1. ordered ScTe0.5S0.5 (#160), -1% (11-20) biaxial strain: vdW-DF (remark: doubtful: the average over energy may be far from the value at the Fermi level itself, and can even change the other way) D(E) averaged from about 0.2 eV below to about 0.2 eV above EF 0.275 states/eV per atom
2. BaLiCu2 (#160): r2SCAN+D3(BJ) ΔHf 0.08 eV atom⁻¹
3. Cu3Au-type TiZn3: DFT-LDA elastic modulus C44 90.23 GPa, Hill-averaged Poisson ratio 0.313, longitudinal acoustic velocity (polycrystalline average) 5.208 km/s, transverse sound velocity vt of the polycrystalline aggregate 2.719 km/s, ΘD (elastic) 377.1 K
4. Sc3CoAl3Sn2 (#189): r2SCAN+rVV10 D(E) averaged from about 0.2 eV below to about 0.2 eV above EF 0.331 states/eV per atom
5. SrGa6 (P4/mmm): optPBE-vdW D(E) averaged from about 0.2 eV below to about 0.2 eV above EF 0.361 states/eV per atom
6. NaLi2O9 (#44): HSEsol D(E) averaged from about 0.4 eV below to about 0.4 eV above EF 0.195 states/eV per atom
7. Pb3Zn2SeSTe3 (#8): HSE06 hybrid DFT calculated minimum direct band gap 1.521 eV
8. In4AlP2Sb3 (R3m): DFT (PBEsol) ΔHf -0.11 eV atom⁻¹
9. CdHg4Zn3Te8 (P3m1): DFT-LDA volume per atom 31.4 Å³ per atom
10. AuAg (#187): HSE06 hybrid DFT lowest Γ-point phonon frequency excluding acoustic modes (imaginary reported as negative) 103.8 cm-1
11. YBiO2I2 (#99), +1% (001) biaxial strain: r2SCAN+D3(BJ) lattice strain Δd/d0 of the (001) planes -0.917 %
12. Nb2MoPt (#123): DFT (PBEsol) ΘD (elastic) 312.0 K
13. Co5Al (#65): r2SCAN meta-GGA (remark: without LO-TO splitting) highest Γ-point phonon frequency 350 cm-1
14. CdO (#225), +2.4% (001) biaxial strain: PBEsol+D3(BJ) calculated electronic band gap 0.00 eV [measured: unstrained CdO (Fm-3m): optical gap = 2.5 eV]
15. ordered In0.6Al0.4P (#119): r2SCAN meta-GGA hole effective mass (harmonic mean over directions) 0.272 m0
16. SrCdC2N4 (P2/m): HSE06 hybrid DFT calculated electronic band gap 3.39 eV